First-principles data

Crystal & System & Theory & Remark & Result \\
\hline
clean W(110) surface & MoCl5 adsorbed on a full inhibitor layer of diethyl disulfide (bound by Et2S2 → 2 C2H5S*; 2.7 per nm²), less one molecule per cell,, 1.48 nm² cell, gas at 10 Pa & transition-state theory on rev-vdW-DF2//r²SCAN+rVV10 & not checked against measurements; the inhibitors move aside, over an unknown barrier; with estimated vibrations & log10(equilibrium coverage) of the molecularly adsorbed species at 400 °C, as a fraction of sites and with reactions neglected 0.0 \\
the gas-phase dissociative ionization e⁻ + SnMeBr2 → SnBr2 + CH3⁺ + 2 e⁻ & - & CCSD(T)//ωB97X-D3(BJ) & not checked against measurements & thermochemical onset at 0 K 10.78 eV \\
antipolar o-HfO2 (010) film (Pbca, freestanding, 6 cation layers thick) & indexed on a 10.0 × 5.2 × 5.0 Å cell, in-plane lattice relaxed, with areas as cut, bare & r²SCAN+rVV10 & not checked against measurements & vertical distance from cation layer 1 to cation layer 2, counted from the surface and averaged over the upper and lower faces 2.486 angstrom; vertical distance from cation layer 2 to cation layer 3, counted from the surface and averaged over the upper and lower faces 2.604 angstrom; vertical distance from cation layer 3 to cation layer 4, counted from the surface and averaged over the upper and lower faces 2.598 angstrom \\
the product complex of the gas-phase silylation MoO2F2 + SiH2Cl2 → MoO2(SiHCl2)F + HF & singlet & r²SCAN-D4//ωB97X-D3(BJ) & not checked against measurements & relative enthalpy at 298 K (vs. separated reactants) 91.3 kJ mol⁻¹ \\
silicon (111) with a full monolayer of CH3, one on each top-layer atom & etch step (*Si)3Si(CH3) + HF(g) → (*Si)2SiF(CH3) + *SiH (HF breaking the Si-Si back bond), 1.15 nm² cell & r²SCAN+rVV10 & - & change in outward dipole moment per cell from the initial surface to the transition state -0.27 e Å; q_Hirshfeld(reacting F, TS) -0.28 e; q_Hirshfeld(reacting H, TS) -0.04 e; Δμz per cell (surface with adsorbed products − initial surface, z pointing out of the surface) -0.07 e Å \\
bilayer of α-In2Se3-type In2S3 (fourfold side down) on α-In2Se3-type In2S3 (fourfold side up) midway between AcBbA BcCaB and AcBbA CaAbC stacking & sites lettered from the bottom, anions in capitals, doped by two symmetric gates, carriers at 300 K, atoms held fixed & r²SCAN+rVV10 & not checked against measurements & electronic free energy relative to AcBbA BcCaB stacking with 3×10¹³ electrons per cm² 19.96 meV per unit cell \\
Si2H6 on Mo(110) with 10.7 preadsorbed O atoms per nm² & 1.12 nm² cell & optB88-vdW//rev-vdW-DF2 & the same calculation in rev-vdW-DF2 missed its lab check on clean surfaces; the layer rearranges into a higher form than its reference, and a lower one may exist; an adsorbate has partly split; an adsorbed state may be short-lived; it may split as it lands; the layer has a lower arrangement that the search missed & surface binding energy of the adsorbate, Eb (negative if bound) -0.91 eV \\
(2×2)-O/Ru(0001) with 1/4 ML of O at hcp sites & reaction Ru(tmm)(CO)3 → Ru(tmm)(CO)2* + CO* (Ru(tmm)(CO)3 = tricarbonyl(trimethylenemethane)ruthenium), 1.01 nm² cell & RPBE//r²SCAN+rVV10 & not checked against measurements & ΔEr for forming the adsorbed products from the non-interacting reactants -0.35 eV \\
bare Cu(111) & reaction [I]* + Hf(NMe2)4 → NMe2* + [I]Hf(NMe2)3 (Hf(NMe2)4 = tetrakis(dimethylamido)hafnium) at a full inhibitor layer of iodoethane (bound by EtI → C2H5* + I*; 2.7 per nm²), less one molecule per cell,, 1.48 nm² cell & optB88-vdW//r²SCAN+rVV10 & not checked against measurements & transition-state energy relative to the separated reactants -0.03 eV; ΔE‡ (from the adsorbed state) 1.18 eV; ΔEr for forming the adsorbed products from the non-interacting reactants -0.40 eV; E(separated products) − E(separated reactants) 0.60 eV \\
pseudomorphic ruthenium on silver (111) & - & r²SCAN+rVV10 & - & equibiaxial mismatch strain εxx = εyy relative to the film's own hcp (0001) (tensile > 0) 6.9 % \\
rutile-based superlattice of TiO2 and GeO2 layered parallel to the (100) plane & 5 and 1 cation planes in turn, stress-free, space group P2/m, the ideal rutile cell's axes & PBEsol on r²SCAN+rVV10 geometries & this method missed its lab check & high-frequency dielectric constant along a 6.66; electronic dielectric constant ε∞ along b 6.73; c-axis electronic dielectric constant 8.19 \\
N interstitial at the coincidence-site-lattice interface between RuAl(110) and Ta-terminated TaN(0001) with the WC structure & one solute atom per 1.51 nm², matched at 6:10 surface cells, rotated by 24.7°, TaN strained by 1.6% and -0.5% & DFT-PBEsol & not checked against measurements; an idealized interface, with no sites tried inside the TaN & most negative segregation energy from an interstitial site in bulk RuAl (negative if segregation is favoured) -1.63 eV \\
cyclo[CH(SiH3)CHCHCHCH] adsorbed on Si-terminated MnP-type RhSi(011) (axes b < a < c) & - & r²SCAN+rVV10//rev-vdW-DF2 & the same calculation in rev-vdW-DF2 missed its lab check on binding energies; a pose with a barely broken bond is lower; some starts fell apart, so it may be short-lived & Gibbs adsorption energy within the harmonic approximation at 200 °C and 10 Pa -0.62 eV; Gibbs adsorption energy within the harmonic approximation at 300 °C and 10 Pa -0.30 eV; Gibbs adsorption energy within the harmonic approximation at 400 °C and 10 Pa 0.01 eV \\
a-InGaZnO (In:Ga:Zn = 2:2:1) & Zn atom (bonded to 4 O at 1.92 to 2.03 Å), defect-free, quenched sample 8 & HSE06 on r²SCAN geometries & such values missed their lab check; a learned potential made the glass & C_Q(⁶⁷Zn) 16.1 MHz \\
polar dissociation of an isolated Si(NCO)4 molecule to Si(NCO)3⁺ and NCO⁻ by electron impact & - & ωB97M-V//ωB97X-D3(BJ) & not checked against measurements & thermochemical onset at 0 K 8.98 eV \\
gas-phase conversion of Al(CH3)2Cl to Al(NH2NH)(CH3)2 via protonolysis by N2H4 with release of HCl & - & PBE0-D3(BJ)//ωB97X-D3(BJ) & - & ΔH_rxn at 298 K 75.0 kJ mol⁻¹ \\